Computed values

Q: What does AM05 give for a neutral vacant tantalum site in Al2TaTi5C4 [P-3m1, no. 164] (48-site supercell, all Δμ = 0 relative to the elemental phases) (remark: doubtful: it includes the strain energy of another functional's geometry)?
A: The formation enthalpy is 6.42 eV.

Q: What does B3PW91 give for a neutral indium-on-phosphorus antisite defect (site 1 of 7) in ordered In0.375Ga0.625P0.875As0.125 [Pmm2, no. 25] (simulation box of 32 atoms) (remark: doubtful)?
A: The net spin magnetization integrated over the cell is 0.000 μ_B.

Task: estimate the DFT-HSE06 result for the (100) facet of MoB [I41/amd, no. 141] (4.7 Å thin film).
Answer: work function Φ 4.15 eV

Task: estimate the DFT-r2SCAN result for AlZnAg2Te4 [C2, no. 5].
Answer: DOS near EF (about ±0.4 eV) 0.516 states/eV per atom

Q: What does DFT-r2SCAN give for a neutral interstitial hydrogen atom in ZnHgCdS3 [Pmm2, no. 25] (simulation box of 24 atoms)?
A: The largest displacement magnitude among host-lattice atoms is 0.533 angstrom.

Q: What does r2SCAN+D3(BJ) give for a neutral Te-on-Mo antisite in WMoS3Te [R3m] (54-atom cell)?
A: The net spin magnetization integrated over the cell is 2 μ_B and the highest spin magnetic moment among all atomic sites is 0.200 μ_B.

Q: What does EAM (force field) give for the (100) facet of Mo4TaTi [Cmmm, no. 65] (6.7 Å thin film)?
A: The surface energy σ is 1.99 J m⁻².

Task: estimate the DFT-PBEsol result for the (110) facet of rock-salt InAs (8.0 Å thin film).
Answer: surface energy σ 0.59 J m⁻²
When InAs (F-43m) is measured, the surface energy is 0.43 J/m² (single crystal, (110) face, indentation).

Task: estimate the BLYP result for PdScP [Pnma, no. 62] (remark: doubtful: it includes the strain energy of another functional's geometry).
Answer: E_form -1.12 eV/atom

Task: estimate the DFT-HSE06 result for Ta substituting for Ca in CaGa4O7 [C2/c] (1 in 4) (remark: doubtful: the moment doesn't fit the electron count, so bands are partly filled on this k-mesh).
Answer: computed largest gap near EF 3.977 eV, computed E_gap (HOMO-LUMO) 0.000 eV, net spin magnetization integrated over the cell 2.25 μ_B and highest spin magnetic moment among all atomic sites 1.481 μ_B

Q: What does HSE06+D3 give for a two-dimensional (2D) nanosheet of Lu2CAt2 [P-3m1, no. 164] (3 monolayers)?
A: The average nearest-neighbor distance ⟨dNN⟩ is 2.774 angstrom, the vertical distance between the top and bottom atoms is 28.43 angstrom and the mean interlayer d-spacing is 10.74 angstrom.

Task: estimate the DFT-r2SCAN result for the (10-11) facet of Ta2C [P-31m, no. 162] (10.1 Å thin film).
Answer: work function Φ 3.24 eV

Task: estimate the HISS result for a (100)-oriented film of SnRu2Mg2 (thickness ≈ 10 Å, indices referred to the ordered cell, Ag substituted for the outermost Mg).
Answer: computed band gap 0.00 eV

Q: What does DFT-HSE06 give for Rb3BiF6 [R3]?
A: The computed largest gap near EF is 6.256 eV and the computed E_gap (HOMO-LUMO) is 6.256 eV.

Task: estimate the DFT-HSE06 result for the (0001) facet of Sn3Co2 [P63/mmc, no. 194] (18.9 Å thin film) (remark: doubtful: it includes the strain energy of another functional's geometry).
Answer: surface energy σ 0.87 J m⁻²

Task: estimate the DFT-HSE06 result for the (010) surface of KNaC2 [Pnma] (13.6 Å film).
Answer: average nearest-neighbor distance ⟨dNN⟩ 1.990 angstrom, slab thickness between the outermost nuclei 11.52 angstrom and minimum distance between any two atoms 1.253 angstrom